Within r²SCAN+rVV10, the Al₃Ba₃P₅(0001) surface (R3̄c) (top layer 3 Ba, then 3 P) is found to have a surface relaxation Δz of the outer Ba atoms (relative to the slab center, outward positive) of -0.36 angstrom. Within DFT (r2SCAN), As interstitial migration in fluorite-type CaF₂ (3+ charge state) (remark: 3 of the search's elastic bands or relaxations gave no result, which could hide a lower path; r2SCAN's barrier changed by -0.37 eV from the smaller supercell to the larger, so it may not be converged in the cell's size; The lowest form's or the saddle's largest moves, in the smaller cell and then in HSE06, add up to over 0.8 Å, so HSE06's value is less sure) is found to have a ΔE_m for 3D migration of 2.50 eV. Va_Zn in ordered Mg₀.₅Zn₀.₅Se (R3m) (at the defect's most favorable μ limit) was studied in r²SCAN+rVV10 with HSE06 band edges, where its defect formation energy ΔH_D,q (q = +2, E_F = E_V) equals 1.37 eV, its defect formation energy ΔH_D,q (q = 0, E_F = E_V) equals 2.62 eV, its defect formation energy ΔH_D,q (q = -1, E_F = E_V) equals 2.94 eV and its defect formation energy ΔH_D,q (q = -2, E_F = E_V) equals 4.52 eV. Li_Mg in MgLa₂GeO₆ (R3̄) (at the defect's most favorable μ limit) was studied in r²SCAN with HSE06 band edges (remark: further charges may be stable), where its defect formation energy ΔH_D,q (q = -1, E_F = E_V) equals 2.25 eV. F_O in orthorhombic perovskite InBiO₃ (Pna2₁) (4a (0.17, 0.16, 0.23)) was studied in r²SCAN with HSE06 band edges, where its unpaired-spin count for q = +1 equals 0.00, its unpaired-spin count for q = 0 equals 1 and its unpaired-spin count for q = -1 equals 0.00. Within DFT (r2SCAN), the triclinic Mo₂GdKO₈(001) surface (top layer K, then O) is found to have a calculated E_gap at the surface of 3.84 eV. Within DFT (r2SCAN), the MgN₃O₉(100) surface (Cc) (top layer O, then O and N and, on the other side, top layer O, then N) is found to have an average surface energy of 0.056 J m⁻² and a mean surface stress (f_xx + f_yy)/2 (tension positive) of 0.2 N/m. Within hybrid DFT (HSE06), Ga on Si's site next to P on C's site in 4H-SiC (P63mc) (remark: shallow levels aren't counted) is found to have a sole stable charge state q of 0 e. Neutral Va_Ir in IrTa (Pmma) (iridium-rich environment, lattice site 2f at (x, y, z) = (0.25, 0.5, 0.54)) was studied in DFT (r2SCAN), where its defect formation energy without geometry optimisation equals 3.76 eV and its change in total magnetic moment equals 0.0 Bohr magnetons. Within r²SCAN with HSE06 band edges, S_Zn in ordered ZnTe₀.₅S₀.₅ (Cm) (2a (0.23, 0, 0.75)) is found to have a ZPL for capture of a valence-band hole (initial charge state -1) of 1.12 eV and a relaxation energy E_rel (hole capture, initial charge -1) of 0.88 eV. N vacancy in α-Si3N4 (P31c) (site 2a at 0 0 0.29, in the growth that favours it most) was studied in r²SCAN with HSE06 band edges, where its defect formation energy ΔH_D,q (q = +1, E_F = E_V) equals 0.81 eV, its defect formation energy ΔH_D,q (q = 0, E_F = E_V) equals 3.46 eV, its defect formation energy ΔH_D,q (q = -1, E_F = E_V) equals 6.72 eV, its defect formation energy ΔH_D,q (q = -2, E_F = E_V) equals 11.81 eV and its defect formation energy ΔH_D,q (q = -3, E_F = E_V) equals 17.23 eV. In the lab, ZnO (P63mc) shows an ionisation energy of 7.82 eV (photothreshold). the rock-salt ZnO(100) surface (Fm3̄m) (top layer ZnO, then ZnO, from the bulk band edges) was studied in DFT (r2SCAN), where its ionization potential (IP) equals 5.31 eV.